Relaxed structures from a DFT study of these cases:
- an N dangling bond (backed by two Si and one Ga) with added F near the interface of Si3N4 on the polar faces of Al0.25Ga0.75N
- an N dangling bond (backed by two Si and one Ga) near the interface of Si3N4 on the polar faces of Al0.25Ga0.75N

They can include metastable forms and reference structures, such as a clean host or a free molecule. Learned potentials proposed many of the starting structures, and made any amorphous part.

A periodic cell (Al20FGa55H20N146Si50, charge -2), relaxed in HSE06:
292
Lattice="11.4786 0 0 -0.4415 11.4701 0 -0.3003 -0.2072 23.7841" pbc="T T T"
H 7.288 10.313 0.014
N 10.188 1.2 0.472
N 0.027 6.63 0.532
N 9.161 4.407 0.675
N 6.982 1.978 0.789
N 3.821 2.714 0.825
N 0.739 3.522 0.833
N 6.08 5.025 0.759
N 2.114 8.899 0.837
N 10.553 9.681 0.82
N 4.296 11.074 0.765
N 1.626 0.414 0.947
N 3.092 5.807 0.948
N 8.294 7.373 0.915
N 5.235 8.04 0.908
N 7.462 10.419 1
Ga 8.733 2.496 1.242
Ga 10.13 7.857 1.333
Al 9.242 10.969 1.316
Ga 6.529 0.273 1.419
Ga 3.354 0.892 1.429
Al 0.396 1.677 1.352
Ga 5.678 3.189 1.392
Ga 10.939 4.872 1.391
Ga 7.822 5.573 1.44
Al 4.754 6.267 1.45
Ga 1.778 7.049 1.369
Al 0.829 10.188 1.419
Ga 2.57 4.096 1.451
Ga 6.978 8.631 1.543
Ga 3.891 9.328 1.491
N 8.782 2.514 3.244
N 9.219 10.936 3.227
N 0.35 1.755 3.263
N 5.656 3.32 3.347
N 10.953 4.847 3.3
N 10.092 7.841 3.288
N 0.853 10.073 3.321
N 6.521 0.204 3.363
N 3.488 0.953 3.372
N 2.568 4.056 3.394
N 7.815 5.547 3.36
N 4.818 6.328 3.367
N 1.725 7.111 3.359
N 6.939 8.613 3.446
N 3.89 9.319 3.412
Ga 1.68 0.445 3.917
Ga 10.089 1.242 3.94
Ga 6.991 2.012 3.935
Al 3.033 5.83 3.923
Ga 10.537 9.648 3.935
Ga 3.897 2.755 3.985
Ga 0.795 3.521 3.962
Ga 9.192 4.284 3.952
Al 6.079 5.054 3.976
Ga -0.041 6.608 3.991
Ga 8.32 7.341 3.982
Al 5.208 8.078 4.018
Al 2.131 8.852 3.997
Ga 7.447 10.435 3.976
Ga 4.339 11.142 4.036
N 2.992 5.845 5.84
N 1.69 0.458 5.876
N 10.088 1.227 5.88
N 6.983 1.956 5.898
N 3.891 2.75 5.916
N 0.767 3.546 5.905
N 9.24 4.296 5.891
N 6.097 5.041 5.855
N -0.038 6.561 5.929
N 8.325 7.358 5.909
N 5.186 8.128 5.891
N 2.159 8.849 5.889
N 10.525 9.651 5.875
N 7.419 10.455 5.917
N 4.367 11.125 5.977
Al 6.546 0.21 6.546
Ga 8.759 2.492 6.532
Ga 5.662 3.255 6.545
Ga 2.563 4.05 6.523
Al 10.972 4.803 6.519
Ga 7.864 5.555 6.507
Ga 4.765 6.319 6.528
Al 1.715 7.094 6.5
Ga 10.104 7.873 6.54
Ga 6.97 8.647 6.522
Al 3.887 9.362 6.533
Ga 3.451 0.963 6.563
Ga 0.376 1.735 6.556
Ga 0.824 10.143 6.552
Ga 9.206 10.923 6.563
N 6.541 0.214 8.437
N 10.972 4.796 8.395
N 7.815 5.549 8.432
N 1.718 7.094 8.381
N 3.914 9.327 8.413
N 3.431 1.001 8.504
N 0.417 1.698 8.495
N 8.759 2.494 8.462
N 5.628 3.28 8.492
N 2.61 4.008 8.464
N 4.819 6.315 8.477
N 10.093 7.905 8.464
N 6.941 8.632 8.454
N 0.838 10.185 8.501
N 9.212 10.927 8.496
Ga 9.192 4.304 9.042
Ga -0.05 6.598 9.034
Ga 8.305 7.358 9.029
Al 5.216 8.093 9.046
Ga 6.983 1.992 9.117
Al 3.888 2.756 9.111
Ga 0.828 3.514 9.123
Al 6.098 5.03 9.065
Ga 3.007 5.808 9.109
Ga 2.14 8.862 9.135
Ga 7.44 10.419 9.134
Ga 4.315 11.134 9.079
Al 1.719 0.453 9.151
Ga 10.111 1.239 9.172
Ga 10.546 9.694 9.211
N -0.029 6.632 10.95
N 8.325 7.371 10.929
N 5.202 8.082 10.926
N 1.732 0.427 11.02
N 3.891 2.765 11.002
N 9.177 4.313 10.957
N 6.114 4.997 10.951
N 2.951 5.829 11.047
N 4.281 11.043 11.002
N 10.11 1.328 11.09
N 7.034 1.98 11.077
N 0.796 3.51 11.052
N 2.162 8.809 11.091
N 7.454 10.417 11.072
N 10.536 9.719 11.169
Ga 10.965 4.844 11.52
Ga 6.486 0.156 11.639
Al 8.799 2.565 11.604
Ga 5.654 3.221 11.642
Ga 7.85 5.614 11.594
Ga 4.764 6.266 11.566
Ga 10.089 7.898 11.597
Ga 6.984 8.615 11.573
Al 3.911 9.27 11.608
Ga 3.465 0.955 11.701
Al 1.657 7.073 11.681
Al 0.435 1.626 11.791
Ga 2.545 4.017 11.798
Ga 0.873 10.159 11.895
Ga 9.199 11.07 11.949
F 0.014 0.159 12.97
H 1.183 2.192 13.088
H 3.684 1.118 13.282
N 5.981 -0.018 13.447
N 8.934 2.961 13.402
N 10.789 5.192 13.456
N 8.068 5.772 13.505
N 5 6.096 13.462
N 9.983 7.801 13.493
N 6.965 8.268 13.458
N 1.384 7.147 13.558
N 4.048 8.677 13.564
N 8.848 0.102 13.687
N 5.529 3.138 13.73
N 2.918 4.303 13.674
N 1.572 9.816 13.839
H -0.034 4.525 13.885
Si 9.139 4.567 13.945
H 4.262 9.619 13.933
H 6.5 3.372 13.965
Si 8.388 7.414 14.007
Si 5.477 7.607 14.043
Si -0.225 6.831 14.111
Si 4.522 4.648 14.213
H 0.481 2.69 14.308
Si 2.372 8.347 14.32
Si 6.929 11.204 14.442
Si 5.559 1.326 14.46
Si 8.79 1.655 14.507
N 0.522 3.399 15.055
Si 2.144 3.902 15.132
Si 0.84 10.602 15.094
N 7.188 1.398 15.165
N 1.46 0.803 15.396
N 9.188 4.343 15.615
N 10.646 10.594 15.584
N 3.33 2.731 15.717
N 8.454 7.861 15.719
N 4.603 0.464 15.795
N 10.037 1.826 15.761
N 5.681 7.644 15.759
N 6.552 10.185 15.77
N -0.401 6.788 15.874
Si 10.571 3.435 16.032
N 4.676 4.822 15.952
N 2.802 8.039 16.019
Si -0.185 0.764 16.104
Si 2.96 1.168 16.148
H 9.073 5.151 16.207
N 1.927 5.249 16.276
Si 7.02 8.609 16.27
Si 9.798 7.6 16.748
Si 4.366 7.925 16.749
Si 4.502 3.328 16.835
N 1.299 10.047 16.766
Si 5.245 10.864 16.754
H 6.369 2.033 16.894
Si 0.463 5.737 17.007
Si 3.424 5.388 17.06
Si -0.347 10.198 17.176
Si 2.509 9.166 17.44
N 4.243 9.564 17.397
N 11.029 4.205 17.48
N 5.667 2.353 17.576
H 6.789 6.056 17.698
N 2.55 1.358 17.805
N 10.32 8.905 17.819
N -0.17 0.314 17.876
N 9.384 6.447 17.947
N 6.833 0.118 18.032
N 4.046 6.694 17.958
N 7.072 8.771 18
N 3.484 4.002 18.072
H 1.921 0.657 18.167
H 8.758 2.134 18.462
N 0.587 6.729 18.453
Si 7.915 6 18.644
Si 7.354 10.36 18.722
Si 2.644 2.733 18.796
Si 10.039 3.888 18.909
Si 5.901 1.277 18.991
N 9.616 2.206 19.002
N 8.333 4.437 19.2
Si 10.547 6.516 19.228
N 2.095 8.841 19.192
Si 10.342 0.681 19.273
N 8.956 10.665 19.374
Si 10.097 9.296 19.497
Si 6.483 8.129 19.555
Si 4.255 6.282 19.669
N 4.964 -0.053 19.812
N 1.268 3.034 19.828
Si 1.587 7.263 19.784
N 10.901 4.981 19.945
N 3.764 2.311 20.008
N 5.406 4.912 20.038
N 2.547 5.861 20.135
N 7.479 6.866 20.099
N 4.88 7.928 20.122
N 6.367 2.489 20.217
N 9.883 7.774 20.186
N 6.619 9.755 20.165
Si 7.082 4.056 20.286
N 2.121 0.315 20.373
Si 1.704 10.06 20.424
Si 1.099 4.661 20.464
N -0.04 9.885 20.46
Si 3.752 0.741 20.65
Si 4.87 3.371 20.607
Si 4.77 9.746 20.643
Si 1.11 1.6 20.904
N 10.971 0.935 21.006
H -0.394 10.701 20.969
Si 8.669 7.374 21.317
N 0.683 7.361 21.409
H 0.139 8.222 21.357
N 3.13 9.886 21.52
Si 7.246 10.09 21.759
N 8.359 0.273 22.027
N 7.332 4.318 22.03
N 0.754 4.828 22.183
N 9.522 6.029 22.22
N 8.176 8.739 22.18
N 4.053 0.939 22.332
N 4.496 3.643 22.27
N 5.519 10.152 22.251
H 7.557 0.815 22.362
Si 9.799 1.252 22.372
N 1.651 2.297 22.395
N 10.092 3.033 22.385
H 5.454 6.139 22.395
Si -0.187 6.238 22.489
Si 8.941 4.403 22.685
Si 5.751 4.747 22.786
Si 4.039 10.827 22.797
Si 3.407 2.412 22.887
Si 0.353 3.348 22.893
H 1.883 8.68 23.601
H 10.204 9.455 23.582
H 7.942 7.332 23.691
H 4.966 7.886 23.673

A periodic cell (Al20FGa55H20N146Si50, charge -1, net moment 1 μB), relaxed in HSE06:
292
Lattice="11.4786 0 0 -0.4415 11.4701 0 -0.3003 -0.2072 23.7841" pbc="T T T"
H 7.3 10.311 0.018
N 10.187 1.197 0.475
N 0.026 6.629 0.532
N 9.158 4.405 0.676
N 6.981 1.976 0.794
N 3.82 2.711 0.829
N 0.738 3.52 0.836
N 6.078 5.022 0.759
N 2.115 8.898 0.843
N 10.555 9.68 0.825
N 4.295 11.072 0.768
N 8.294 7.372 0.918
N 5.235 8.04 0.913
N 1.628 0.413 0.954
N 3.091 5.805 0.952
N 7.463 10.418 1.006
Ga 8.732 2.495 1.246
Ga 10.13 7.857 1.335
Al 9.243 10.967 1.322
Ga 6.53 0.271 1.423
Ga 3.354 0.89 1.436
Al 0.397 1.675 1.356
Ga 5.678 3.187 1.396
Ga 10.938 4.871 1.392
Ga 7.821 5.572 1.44
Ga 1.778 7.048 1.371
Al 0.831 10.187 1.425
Ga 2.57 4.094 1.454
Al 4.753 6.266 1.452
Ga 6.978 8.63 1.548
Ga 3.892 9.327 1.497
N 8.785 2.515 3.249
N 9.222 10.937 3.234
N 0.354 1.755 3.269
N 10.956 4.848 3.303
N 10.095 7.842 3.29
N 0.857 10.074 3.329
N 6.523 0.205 3.369
N 3.491 0.954 3.38
N 5.657 3.321 3.353
N 2.571 4.056 3.399
N 7.817 5.548 3.362
N 4.82 6.33 3.371
N 1.728 7.113 3.364
N 3.893 9.321 3.42
N 6.942 8.615 3.453
Ga 1.684 0.446 3.921
Ga 10.093 1.243 3.942
Ga 6.993 2.012 3.936
Al 3.035 5.83 3.924
Ga 10.541 9.648 3.935
Ga 3.899 2.755 3.989
Ga 0.798 3.522 3.963
Ga 9.194 4.287 3.951
Al 6.081 5.056 3.977
Ga -0.039 6.61 3.991
Ga 8.324 7.343 3.981
Al 5.21 8.079 4.021
Al 2.136 8.853 4
Ga 7.45 10.436 3.978
Ga 4.343 11.143 4.041
N 2.997 5.846 5.846
N 1.699 0.46 5.887
N 10.096 1.23 5.884
N 6.988 1.96 5.905
N 3.895 2.752 5.926
N 0.773 3.548 5.91
N 9.246 4.302 5.894
N 6.102 5.046 5.859
N -0.033 6.565 5.934
N 8.331 7.364 5.911
N 5.191 8.133 5.898
N 2.167 8.852 5.897
N 10.531 9.654 5.878
N 7.425 10.459 5.924
N 4.373 11.13 5.988
Al 6.552 0.214 6.548
Ga 8.768 2.498 6.525
Ga 5.667 3.261 6.54
Ga 2.567 4.053 6.526
Al 10.978 4.807 6.517
Ga 7.87 5.561 6.501
Ga 4.769 6.324 6.526
Al 1.72 7.096 6.498
Ga 10.11 7.877 6.538
Ga 6.976 8.651 6.519
Al 3.894 9.368 6.537
Ga 0.829 10.144 6.549
Ga 3.459 0.966 6.568
Ga 0.384 1.739 6.555
Ga 9.215 10.926 6.559
N 6.548 0.221 8.45
N 10.983 4.801 8.397
N 7.822 5.559 8.43
N 1.727 7.098 8.383
N 3.924 9.339 8.428
N 3.444 1.003 8.526
N 0.431 1.7 8.501
N 8.771 2.502 8.459
N 5.633 3.291 8.494
N 2.614 4.009 8.476
N 4.822 6.323 8.48
N 10.102 7.913 8.469
N 6.948 8.638 8.456
N 0.846 10.185 8.504
N 9.224 10.932 8.498
Ga 9.2 4.317 9.029
Ga -0.043 6.605 9.029
Ga 8.313 7.365 9.024
Al 5.226 8.097 9.044
Al 1.724 0.449 9.142
Ga 6.994 2.011 9.098
Al 3.898 2.767 9.109
Ga 0.831 3.517 9.126
Al 6.105 5.042 9.057
Ga 3.013 5.812 9.108
Ga 2.147 8.861 9.129
Ga 7.456 10.42 9.121
Ga 4.329 11.137 9.085
Ga 10.123 1.245 9.164
Ga 10.556 9.699 9.21
N 9.184 4.334 10.945
N 6.121 5.013 10.945
N -0.023 6.645 10.948
N 8.334 7.388 10.928
N 5.212 8.094 10.928
N 1.756 0.405 11.027
N 3.907 2.768 11.022
N 2.956 5.826 11.05
N 10.135 1.339 11.083
N 7.053 2.009 11.062
N 0.791 3.513 11.066
N 2.177 8.806 11.091
N 7.475 10.427 11.067
N 4.305 11.058 11.054
N 10.556 9.736 11.186
Ga 10.966 4.861 11.512
Ga 6.542 0.197 11.589
Ga 3.477 0.979 11.626
Al 8.825 2.585 11.569
Ga 5.679 3.251 11.648
Ga 7.857 5.63 11.584
Ga 4.768 6.274 11.559
Ga 10.097 7.909 11.6
Ga 6.994 8.624 11.569
Al 3.918 9.262 11.613
Al 1.663 7.069 11.678
Al 0.484 1.642 11.8
Ga 2.537 4.017 11.816
Ga 0.9 10.136 11.891
Ga 9.224 11.082 11.931
F 0.008 0.303 13.005
H 1.489 2.159 12.999
N 6.076 0.098 13.431
H 3.915 1.237 13.395
N 8.957 2.961 13.373
N 10.789 5.197 13.452
N 8.066 5.78 13.498
N 5.001 6.121 13.455
N 9.983 7.807 13.495
N 6.967 8.294 13.461
N 1.378 7.154 13.554
N 4.047 8.697 13.569
N 8.867 0.073 13.692
N 5.521 3.177 13.72
N 2.922 4.327 13.678
N 1.571 9.829 13.835
H -0.037 4.522 13.874
Si 9.14 4.573 13.93
H 6.488 3.366 13.995
Si 8.388 7.422 14.007
Si 5.479 7.623 14.043
H 4.224 9.617 13.994
Si -0.229 6.833 14.113
Si 4.523 4.678 14.207
H 0.493 2.619 14.333
Si 2.361 8.346 14.322
Si 5.283 1.337 14.366
Si 8.833 1.644 14.443
Si 6.954 11.164 14.461
N 0.515 3.369 15.027
N 7.141 1.379 15.055
Si 2.14 3.889 15.117
Si 0.823 10.596 15.097
N 1.429 0.798 15.399
N 9.176 4.329 15.598
N 10.629 10.576 15.585
N 10.01 1.812 15.746
N 3.335 2.694 15.686
N 8.447 7.861 15.719
N 4.553 0.411 15.776
N 5.672 7.641 15.759
N 6.526 10.173 15.766
N 4.658 4.815 15.947
N -0.409 6.782 15.871
Si 10.56 3.424 16.018
N 2.79 8.031 16.013
Si -0.214 0.744 16.111
Si 2.921 1.148 16.165
H 9.058 5.134 16.196
N 1.91 5.229 16.264
Si 7.012 8.593 16.28
Si 4.353 7.91 16.75
Si 4.484 3.319 16.821
Si 9.791 7.592 16.75
N 1.29 10.041 16.762
Si 5.213 10.847 16.757
H 6.335 2.009 16.894
Si 0.451 5.726 17.005
Si 3.405 5.378 17.056
Si -0.357 10.185 17.18
Si 2.494 9.153 17.445
N 4.229 9.548 17.4
N 11.02 4.189 17.465
N 5.634 2.328 17.561
H 6.783 6.053 17.692
N 2.518 1.354 17.809
N 10.31 8.895 17.821
N -0.189 0.306 17.872
N 9.377 6.434 17.942
N 6.814 0.115 18.014
N 4.028 6.683 17.954
N 7.062 8.768 18
N 3.464 3.984 18.053
H 1.875 0.665 18.169
N 0.58 6.718 18.445
H 8.698 2.135 18.561
Si 7.907 5.992 18.641
Si 7.339 10.357 18.723
Si 2.633 2.725 18.802
Si 10.029 3.88 18.903
Si 5.875 1.267 18.996
N 9.61 2.2 19.001
N 8.324 4.426 19.191
Si 10.54 6.507 19.227
N 2.081 8.832 19.189
Si 10.331 0.673 19.281
N 8.942 10.66 19.37
Si 10.083 9.288 19.5
Si 6.476 8.122 19.559
Si 4.246 6.272 19.67
N 4.952 -0.068 19.807
N 1.265 3.025 19.835
Si 1.578 7.252 19.783
N 10.895 4.969 19.935
N 3.776 2.292 19.987
N 5.397 4.9 20.027
N 2.539 5.85 20.13
N 7.471 6.857 20.095
N 4.871 7.919 20.118
N 6.365 2.48 20.205
N 9.873 7.763 20.182
N 6.607 9.751 20.163
Si 7.076 4.05 20.285
N 2.11 0.309 20.372
Si 1.693 10.052 20.425
Si 1.09 4.652 20.467
N -0.052 9.88 20.456
Si 4.866 3.361 20.606
Si 4.758 9.734 20.647
Si 3.743 0.727 20.651
Si 1.101 1.591 20.912
N 10.963 0.924 21.008
H -0.406 10.694 20.97
Si 8.662 7.364 21.319
H 0.131 8.213 21.35
N 0.674 7.352 21.402
N 3.12 9.882 21.518
Si 7.236 10.084 21.76
N 8.352 0.267 22.03
N 7.326 4.31 22.027
N 0.746 4.822 22.183
N 9.518 6.022 22.218
N 8.166 8.732 22.173
N 5.509 10.143 22.25
N 4.047 0.933 22.33
N 4.491 3.634 22.265
H 7.551 0.807 22.372
Si 9.792 1.245 22.38
N 1.646 2.29 22.398
N 10.088 3.025 22.386
H 5.447 6.13 22.389
Si -0.193 6.233 22.492
Si 8.937 4.396 22.686
Si 5.745 4.74 22.788
Si 4.033 10.822 22.802
Si 3.402 2.405 22.892
Si 0.347 3.342 22.897
H 1.884 8.681 23.607
H 10.211 9.457 23.588
H 7.94 7.331 23.694
H 4.967 7.887 23.678
